Simulation summary

r2SCAN+rVV10 gives monoclinic SnCs$_{4}$SiSe$_{6}$ (space group Cm, #8) a hole mass (along b) of 3.4 m_e, a hole mass (at 3° from a) of 5.0 m_e and a hole mass (at 3° from the normal to the ab plane) of 6.6 m_e. r2SCAN predicts that Li3RhF6 (space group R-3) has a hole mass (in the ab plane) of 23 m_e and a hole mass (along c) of 23 m_e. r2SCAN gives rhombohedral MgAg$_{6}$F$_{8}$ (space group R$\bar{3}$, #148) a hole mass (in the ab plane) of 14 m_e and a hole mass (along c) of 15 m_e. r2SCAN+rVV10 gives tetragonal SnRb$_{2}$BrCl$_{5}$ (space group I4mm, #107) a hole mass (in the ab plane) of 2.6 m_e and a hole mass (along c) of 1.0 m_e. r2SCAN gives Ca2(SO3)(SO4) (space group P-1) a hole mass (at 17° from [110]) of 2.9 m_e, a hole mass (at 15° from [1−11]) of 11 m_e and a hole mass (at 16° from [011]) of 18 m_e. r2SCAN+rVV10 predicts that triclinic Ag$_{2}$BaGeTeSe$_{3}$ (space group P1, #1) has a hole mass (at 15° from the normal to the ab plane) of 0.29 m_e, a hole mass (at 15° from [1−11]) of 0.38 m_e and a hole mass (at 21° from [10−1]) of 0.73 m_e. r2SCAN predicts that monoclinic ZnCd$_{2}$PbF$_{8}$ (space group P2/m, #10) has a hole mass (at 13° from [10−1]) of 0.93 m_e, a hole mass (along b) of 3.2 m_e and a hole mass (at 12° from [101]) of 14 m_e. r2SCAN+rVV10 predicts that orthorhombic Bi$_{3}$Mg$_{6}$Sb (space group Cmc2$_{1}$, #36) has a hole mass (along a) of 0.36 m_e, a hole mass (along c) of 0.68 m_e and a hole mass (along b) of 0.77 m_e. r2SCAN+U+rVV10 predicts that ZnV2Cl6 (space group C2/m) has a hole mass (along b) of 7.5 m_e, a hole mass (at 5° from the normal to the bc plane) of 13 m_e and a hole mass (at 5° from c) of 36 m_e. r2SCAN predicts that LaAg3P2S8 (space group C2/c) has a hole mass (at 11° from the normal to the bc plane) of 3.9 m_e, a hole mass (at 11° from c) of 4.6 m_e and a hole mass (along b) of 14 m_e. r2SCAN gives triclinic Ge$_{7}$Si$_{9}$ (space group P1, #1) a hole mass (at 25° from a) of 0.27 m_e, a hole mass (at 11° from [101]) of 0.31 m_e and a hole mass (at 3° from the normal to the ac plane) of 0.32 m_e. r2SCAN gives triclinic Ir$_{2}$PdSr$_{4}$O$_{9}$ (space group P1, #1) a hole mass (at 12° from c) of 7.2 m_e, a hole mass (at 11° from the normal to the bc plane) of 15 m_e and a hole mass (at 6° from the normal to the ac plane) of 25 m_e. r2SCAN+rVV10 gives triclinic C$_{12}$H$_{10}$ClN$_{3}$O$_{4}$ (space group P$\bar{1}$, #2) a hole mass (along a) of 2.1 m_e and a hole mass (at 14° from [01−1]) of 25 m_e. r2SCAN gives BaFeN2 (space group Cmce) a hole mass (along a) of 1.1 m_e, a hole mass (along c) of 6.8 m_e and a hole mass (along b) of 12 m_e. r2SCAN+rVV10 gives monoclinic MgBiCsSe$_{3}$ (space group P2$_{1}$/m, #11) a hole mass (along b) of 0.48 m_e, a hole mass (at 9° from a) of 1.7 m_e and a hole mass (at 9° from the normal to the ab plane) of 9.9 m_e. r2SCAN+rVV10 gives triclinic TcLa$_{6}$Br$_{10}$ (space group P$\bar{1}$, #2) a hole mass (at 9° from c) of 15 m_e and a hole mass (at 15° from [1−10]) of 40 m_e.